DFT results

CS₁₄ in R-3m, #166 was studied in HSE06+BSE, where its binding energy of the lowest Q = 0 exciton equals 1.798 eV and its first bright exciton energy EX equals 2.807 eV.

Within HSE06+BSE, ZrHfBa₂F₁₂ in C222, #21 is found to have a binding energy of the lowest Q = 0 exciton of 2.468 eV, a first bright exciton energy EX of 7.349 eV and a refractive index at 589 nm including excitonic effects of 1.624.

Within G0W0+BSE, MnMgCl₆ in P312, #149 is found to have a binding energy of the lowest Q = 0 exciton of 1.096 eV and a first bright exciton energy EX of 2.131 eV.

TiSnBa₂O₆ in Fm-3m, #225 (-4.5% axial strain along [110] at fixed cross-section) was studied in G0W0+BSE, where its binding energy of the lowest Q = 0 exciton equals 0.725 eV, its first bright exciton energy EX equals 4.520 eV and its refractive index at 589 nm including excitonic effects equals 2.272.

Within HSE06+BSE, C₆H₁₂N₃OP in R3m, #160 is found to have a binding energy of the lowest Q = 0 exciton of 1.630 eV, a first bright exciton energy EX of 4.724 eV and a refractive index at 589 nm including excitonic effects of 1.756.